{"compound": "F5MgNi", "space_group": "C2/c", "system": "neutral magnesium-on-nickel antisite, 28-atom supercell, referenced to the pure elements", "method": "r2SCAN+rVV10", "remark": "not the ground state; doubtful: it includes the strain energy of another functional's geometry", "formation energy [eV]": -3.92}
{"compound": "Pt7Cu", "space_group": "Fm-3m", "system": "Fe substituting for Pt (next to 12 Pt), 1 in 28", "method": "TM", "remark": "doubtful", "net spin moment of the cell [μB]": 4.013}
{"compound": "AlGaPt2Zr2", "space_group": "P-6m2", "system": "germanium on the gallium site, site fraction 1/6", "method": "r2SCAN+rVV10+SOC", "density of states within about 0.4 eV of the Fermi level [states/eV per atom]": 0.602}
{"compound": "Ag3PO3", "space_group": "R3c", "method": "DFT (PBEsol)", "hole mass (harmonic mean over directions) [m_e]": 0.609}